GGA-PBE predicts that CsCl-type PdCu (remark: doubtful) has a density of states within about 0.2 eV of the Fermi level of 0.715 states/eV per atom.
GGA-PBE predicts that Sr2CaFeO4 [Pmmm, No. 47] has a density of states within about 0.2 eV of the Fermi level of 0.243 states/eV per atom, a spin polarisation near the Fermi level of -28.04 % and a largest spin moment on one atom of 2.860 μB.